Computed values

## Cd6S5Se (P3m1)
WC results
mean electron mass: 0.10 electron masses

## SnSi2O6 (C222), at 7.5 GPa
SevenNet-l3i5 (machine-learned potential) results
volume: 15 Å³ per atom

## Ge11C (Cm)
MS2 results
density of states within about 0.4 eV of the Fermi level: 0.095 states/eV per atom

## VSeNbO6 (Ima2)
PBE+U results
largest spin moment on one atom: 1.020 μB

## TiSnS4, sheet, on the lattice of ZrSnS4
HSE06 results
electron affinity: 6.1 eV

## Sc2AlN3 (P-3m1)
GW (G₀W₀@PBE) results
theoretical band gap: 1.4 eV

## TiF3, sheet
r²SCAN results
ionization potential: 5.3 eV

## Cs2ClBr (P4/mmm), +3% biaxial strain in the (001) plane
PBEsol+D3(BJ) results
hole mass (harmonic mean over directions): 0.941 m_e
energy relative to the unstrained cell: 7.375 meV/atom
mean in-plane stress, positive in tension: 1.187 GPa

## Mg3ZnO4 (R-3m), +1% uniaxial strain along [11-20]
PBE+D3(BJ) results
energy relative to the unstrained cell: 0.743 meV/atom
uniaxial stress, positive in tension: 2.731 GPa

## InTlSe2 (I4/mcm), +1.5% biaxial strain in the (001) plane, other dimensions held
revPBE+D3(BJ) results
density of states within about 0.2 eV of the Fermi level: 0.257 states/eV per atom

## PtCoGeSi (Pmc21), -4.5% uniaxial strain along [100]
PBE results
volume: 14 Å³ per atom

## ferroelectric orthorhombic HfO2, -0.5% uniaxial strain along [100]
PBE results
energy relative to the unstrained cell: 0.306 meV/atom
uniaxial stress, positive in tension: -1.511 GPa

## SnMoTe4 (P2/m)
MS2 results
density of states within about 0.2 eV of the Fermi level: 0.649 states/eV per atom

## KYS2 (R-3m)
PET-MAD-S 1.6+D3(BJ) (machine-learned potential) results
elastic constant C44: 32.19 GPa

## HfPtS4 (P2/m), +1.6% biaxial strain in the (001) plane
PBE+D3(BJ) results
lattice constant a: 5.724 Å
lattice constant b: 3.653 Å
lattice constant c: 5.841 Å
density: 6.831 g/cm³
mean distance to the nearest neighbour: 2.450 Å
shortest distance from S to its first shell of neighbours: 2.428 Å

## PbTiO2Se (P4/mmm)
MACE-MPA-0+D3(BJ) (machine-learned potential) results
remark: without LO-TO splitting
top optical phonon: 346 cm⁻¹

## NbWS2Se2 (P3m1)
rev-vdW-DF2 results
density: 6.946 g/cm³
mean distance to the nearest neighbour: 2.500 Å
lattice constant a: 3.311 Å
lattice constant c: 25.12 Å
mean distance from the W site to its 6 nearest neighbours: 2.521 Å

## B2NP (P-6m2)
LDA results
energy of formation: 0.1 eV per atom

## IrCuSbAs (P3m1)
PBEsol results
density: 10.49 g/cm³
mean distance to the nearest neighbour: 2.559 Å
lattice constant a: 3.989 Å
lattice constant c: 5.197 Å
mean distance from the Ir site to its 8 nearest neighbours: 2.602 Å

## PtSSe, sheet
PBEsol results
ionization potential: 5.9 eV

## NiVTe4 (P21/m), -1.2% uniaxial strain along [010]
PBEsol results
volume: 24 Å³ per atom

## Ag2Cu2OS (Cmm2), -2% uniaxial strain along [100]
PBE results
lattice constant a: 6.174 Å
lattice constant b: 7.735 Å
lattice constant c: 4.789 Å
density: 5.676 g/cm³
mean distance to the nearest neighbour: 1.990 Å
shortest distance from S to its first shell of neighbours: 2.118 Å

## Pb2WO5 (C2/m)
r²SCAN results
volume: 18 Å³ per atom

## Sr2NbTiO6 (P4/mmm), +1.5% biaxial strain in the (110) plane
rev-vdW-DF2 results
remark: doubtful: the k-mesh, or the interpolation on it, may be too coarse
density of states within about 0.2 eV of the Fermi level: 0.194 states/eV per atom

## SrTi2HfO6 (R32)
SevenNet-0 (machine-learned potential) results
lowest optical phonon at the zone centre (negative if imaginary): -193.4 cm⁻¹

## Mg2SiO4 (P6_3mc)
PBE results
energy relative to the I4/mmm structure: 54.35 meV/atom

## ZnCdGaAl3O8 (R3m), +0.75% biaxial strain in the (0001) plane
MACE-MPA-0 (machine-learned potential) results
volume: 11 Å³ per atom

## Ga5P3As2 (R3m), -1.5% uniaxial strain along [1-100]
PET-OMat-S (machine-learned potential) results
energy relative to the unstrained cell: 1.714 meV/atom
uniaxial stress, positive in tension: -1.691 GPa

## Chevrel-phase NaMo6Se8, +2.4% biaxial strain in the (0001) plane
PBEsol results
density of states within about 0.4 eV of the Fermi level: 0.561 states/eV per atom
energy relative to the unstrained cell: 5.670 meV/atom
mean in-plane stress, positive in tension: 1.868 GPa

## Fe3Co7 (Amm2), +2% biaxial strain in the (001) plane, other dimensions held
PBEsol results
remark: doubtful
energy relative to the unstrained cell: 11.42 meV/atom

## Fe3Pt4Ni5 (Pmmm)
PBEsol results
lattice constant a: 3.629 Å
lattice constant b: 3.695 Å
lattice constant c: 11.05 Å
density: 13.91 g/cm³
mean distance to the nearest neighbour: 2.554 Å
shortest distance from Pt to its first shell of neighbours: 2.544 Å

## BaSrZr2O6 (Fm-3m), on the lattice of BaCaZr2O6
r²SCAN results
lowest optical phonon at the zone centre (negative if imaginary): -144.3 cm⁻¹